{"formula": "Ge3Ni2Pt2Si", "sg": "Pm, monoclinic", "case": "+3.6% axial strain along [010] at fixed cross-section", "xc": "PBEsol", "density of states within about 0.2 eV of the Fermi level [states/eV per atom]": 0.342, "energy relative to the unstrained cell [meV/atom]": 12.26, "uniaxial stress, positive in tension [GPa]": 7.044}
{"formula": "BN (boron nitride)", "sg": "Fmm2, orthorhombic", "case": "+2% uniaxial strain parallel to [010]", "xc": "rev-vdW-DF2", "lattice constant a [Å]": 2.512, "lattice constant b [Å]": 6.689, "lattice constant c [Å]": 4.345, "density [g/cm³]": 2.258, "mean distance to the nearest neighbour [Å]": 1.449, "shortest distance from N to its first shell of neighbours [Å]": 1.449, "observed": "unstrained BN (cubic, F-43m): density = 3.48 g/cm³ (theoretical full density)"}
{"formula": "O4TiV", "sg": "Pc, monoclinic", "xc": "PET-OMat-S (machine-learned potential)", "shear modulus (Hill average) [GPa]": 97.08, "Young's modulus (Hill average) [GPa]": 246.3}
{"formula": "S3SeV2", "sg": "P-6m2, hexagonal", "case": "ordered, space group P-6m2, 15% unlike pairs", "xc": "PBE+D3(BJ)", "density [g/cm³]": 4.506, "mean distance to the nearest neighbour [Å]": 2.373, "lattice constant a [Å]": 3.173, "lattice constant c [Å]": 23.41}
{"formula": "CdZnTe2", "sg": "P-4m2", "case": "+2.4% biaxial strain in the (110) plane", "xc": "PBEsol", "mean electron effective mass [electron masses]": 0.06}
{"formula": "InB2P3", "sg": "P-6m2", "xc": "optB86b-vdW", "density of states within about 0.4 eV of the Fermi level [states/eV per atom]": 0.296}
{"formula": "Ga6S2Se3Te", "case": "atomically thin sheet", "xc": "HSE06@PBE", "calculated smallest direct gap [eV]": 2.885}
{"formula": "Se4SnZr", "case": "atomically thin sheet, both in-plane lattice constants changed by +1.2%", "xc": "PET-OMat-S (machine-learned potential)", "remark": "without LO-TO splitting", "highest zone-center phonon frequency [cm⁻¹]": 241}
{"formula": "Li2NbO6Ta", "sg": "R3, rhombohedral", "case": "(0001)-plane biaxial strain: +3%", "xc": "HSE06@PBE", "calculated band gap [eV]": 5.93}
{"formula": "Mn3NSn", "sg": "R-3m, rhombohedral", "case": "(0001)-plane biaxial strain: +1.6%", "xc": "r2SCAN", "density of states within about 0.4 eV of the Fermi level [states/eV per atom]": 0.419, "largest spin moment on one atom [μB]": 2.986, "observed": "unstrained Mn3NSn (T1 tetragonal (c/a > 1)): ordered moment = 3.5 μB (for Mn, Mn(III) site, approximate, preliminary data, neutron diffraction)"}
{"formula": "HfO4W", "sg": "P4/mmm, tetragonal", "xc": "RPBE", "density of states within about 0.2 eV of the Fermi level [states/eV per atom]": 0.791}
{"formula": "Cd2ZnS3", "sg": "P3m1", "xc": "PBE", "shear modulus (Hill average) [GPa]": 20.71, "Young's modulus (Hill average) [GPa]": 55.49, "elastic constant C11 [GPa]": 88.35, "elastic constant C12 [GPa]": 41.84, "elastic constant C13 [GPa]": 38.95}
{"formula": "Hf2O6PbSr", "sg": "P4/mmm, tetragonal", "xc": "PBEsol", "remark": "doubtful", "mean electron effective mass [electron masses]": 0.46}
{"formula": "CaSnO2S", "sg": "P4/mmm", "xc": "PBEsol", "calculated band gap [eV]": 0.00}
{"formula": "Ga3Al3N4As2", "sg": "Cm", "xc": "PBE", "volume [Å³ per atom]": 14.6}
{"formula": "GeO4Si", "sg": "Cmmm, orthorhombic", "xc": "MACE-MPA-0 (machine-learned potential)", "shear modulus (Hill average) [GPa]": 166.9, "Young's modulus (Hill average) [GPa]": 408.4, "Poisson's ratio (Hill average)": 0.223, "longitudinal speed of sound in a polycrystal [km/s]": 9.547, "transverse speed of sound in a polycrystal [km/s]": 5.700, "elastic Debye temperature [K]": 907.3}